## the reaction CFC(O)O* → CC(O)O* + F* on Ru(0001)
optB88-vdW//rev-vdW-DF2 results
remark: the same calculation in rev-vdW-DF2 missed its lab check
activation energy from the adsorbed reactant: 0.30 eV

## CO2(ads) → CO(ads) + O(ads) on the Mo(110) surface
optB88-vdW//rev-vdW-DF2 results
remark: the same calculation in rev-vdW-DF2 missed its lab check
activation energy from the adsorbed reactant: 0.24 eV
transition-state energy referenced to the vapour-phase reactant: -1.30 eV

## dissociation of adsorbed AlCl into adsorbed Al and Cl on Co(0001)
r2SCAN+rVV10//rev-vdW-DF2 results
remark: the same calculation in rev-vdW-DF2 missed its lab check
activation energy from the adsorbed reactant: 0.80 eV
transition-state energy referenced to the vapour-phase reactant: -2.27 eV

## the reaction CH2* → CH* + H* on Rh(111)
optB88-vdW//rev-vdW-DF2 results
remark: the same calculation in rev-vdW-DF2 missed its lab check
activation energy from the adsorbed reactant: 0.08 eV